Q: What does r2SCAN give for AuBPt3 in R-3m?
A: The elastic constant C11 is 325 GPa, the elastic constant C12 is 201 GPa, the elastic constant C13 is 137 GPa, the elastic constant C33 is 330 GPa, the elastic constant C44 is 24.4 GPa and the elastic constant C14 is -3.6 GPa.

Task: estimate the r2SCAN result for Sc6Se3Si2Sn in C2/m.
Answer: scandium 3d occupation number per atom 1.8, EF-referenced center of mass of the occupied Sc 3d partial DOS -2.33 eV, tin 5s occupation number per atom 1.5, EF-referenced center of mass of the occupied Sn 5s partial DOS -7.34 eV, tin 5p occupation number per atom 3.2 and EF-referenced center of mass of the occupied Sn 5p partial DOS -1.75 eV